| Formula | Space group | Case | Functional | Remark | Result |
|---|---|---|---|---|---|
| ZnTe | - | Ta interstitial (Ta_i) | r2SCAN+rVV10 with HSE06 band edges | a lower state may be missing | zero-phonon line for hole capture in charge state +1 1.27 eV; structural relaxation energy after a defect of charge +1 captures a hole 0.25 eV; average phonon energy for hole capture in charge state +1 17 meV; lower bound on the Huang–Rhys factor S for hole capture in charge state +1 14.7; classical energy barrier for hole capture by multiphonon emission at charge +1 1.06 eV; full width at half maximum of the emission band at 300 K for hole capture at charge +1 0.27 eV |
| Ta3N5 | Cmcm | interstitial Cl | r2SCAN with HSE06 band edges | a lower state may be missing | zero-phonon line for electron capture in charge state 0 1.57 eV; E_rel (e⁻ capture at q = 0) 1.05 eV; mean phonon energy of the q → q − 1 electron-capture transition with q = 0 40 meV; lower limit of the Huang-Rhys parameter for electron capture at q = 0 26.2; classical electron capture barrier ΔE_b (initial charge 0) 0.06 eV |
| In3AlAs4 | P-43m | P on Al's site, an ordered alloy | DD-RSH-CAM | - | zero-phonon line for hole capture in charge state +1 0.70 eV; structural relaxation energy after a defect of charge +1 captures a hole 0.23 eV; average phonon energy for hole capture in charge state +1 22 meV; lower bound on the Huang–Rhys factor S for hole capture in charge state +1 10.4; classical energy barrier for hole capture by multiphonon emission at charge +1 0.24 eV; vertical emission energy for radiative hole capture by the +1 state 0.47 eV |
| AlN | - | Sb replacing Al (Sb_Al) | r2SCAN with HSE06 band edges | an unsure finite-size correction; a charge may not be stable | zero-phonon line for hole capture in charge state +1 3.18 eV; structural relaxation energy after a defect of charge +1 captures a hole 0.90 eV; average phonon energy for hole capture in charge state +1 77 meV; lower bound on the Huang–Rhys factor S for hole capture in charge state +1 11.7; classical energy barrier for hole capture by multiphonon emission at charge +1 1.43 eV; full width at half maximum of the emission band at 300 K for hole capture at charge +1 0.65 eV |